DFT results

Within r²SCAN, Cu_i-Lu_Hf in m-hafnium oxide (in the q = +2 charge state) is found to have an O Bader charge averaged over 2 atoms located 1.4 Å from the center of the defect of -1.17 e, an atoms-in-molecules (AIM) charge of one oxygen atom 2.3 Å from the defect's center of -1.36 e, an atoms-in-molecules (AIM) charge of one oxygen atom 2.6 Å from the defect's center of -1.30 e, an atoms-in-molecules (AIM) charge of one hafnium atom 2.8 Å from the defect's center of 2.61 e, an atoms-in-molecules (AIM) charge of one oxygen atom 2.8 Å from the defect's center of -1.37 e and an atoms-in-molecules (AIM) charge of one oxygen atom 3.0 Å from the defect's center of -1.36 e.